| crystal | case | functional | remark | harmonic vibrational wavenumber ν̃ [cm⁻¹] |
|---|---|---|---|---|
| α-cristobalite SiO2(101) with 4.9 single silanols per nm² | band of the bend of OH bonded to Hf (mixed with the torsion of OH bonded to Hf; one mode per cell) at the reacting site after the step O-HfBr3* + H2O → O-HfBr2(OH)* + HBr (earlier: HfBr4 binds at O-H and loses Br as HBr), 1.6 nm² cell | PBEsol | such values missed their lab check in r2SCAN+rVV10; the product may have lower forms; less sure, as it couples to atoms that were held | 618 |